According to PET-OMat-S (machine-learned potential), YCuZnGe2 (space group I4mm) has a lowest zone-center optical phonon frequency (negative if imaginary) of 49.49 cm⁻¹.

According to PET-OMAD-S (machine-learned potential), CaB2Se4 (space group I4/m) has a lowest zone-center optical phonon frequency (negative if imaginary) of -100.7 cm⁻¹.